First-principles data

- orthorhombic CrEuO3, (100)-oriented surface, 8.1 Å film: HSE06 (remark: not the ground state) total magnetic moment per atom 1.80 μB/atom
- ZrTi2In5 (I4/mmm), (100) surface, 8.5 Å film: LDA D(E) averaged from about 0.2 eV below to about 0.2 eV above E_F 0.927 states/eV per atom
- Pd5PtGeSi2 (Amm2): PBEsol lowest Γ-point phonon frequency excluding acoustic modes (imaginary reported as negative) 45.43 cm^-1
- La2Cu2Al5Ga (Amm2): r²SCAN bulk modulus B_0 87 GPa
- Sn3Zr2S10 (P-3m1), neutral sulfur-on-tin antisite (S_{Sn}) (site 2 of 2), 45-atom cell, from the pure elements: HSE06+D3(BJ) (remark: doubtful: it includes the strain energy of another functional's geometry) defect formation energy 3.75 eV
- Heusler AlCu2Ti: HSE06 D(E) averaged from about 0.4 eV below to about 0.4 eV above E_F 0.319 states/eV per atom
- Rh2NbCa (P4/mmm), (110)-oriented surface, 4.4 Å film: r2SCAN+D3(BJ) computed energy gap 0.00 eV
- body-centered cubic Au, substitutional nickel (Ni_{Au}), 6.25% Ni: HSE06 D(E) averaged from about 0.4 eV below to about 0.4 eV above E_F 0.295 states/eV per atom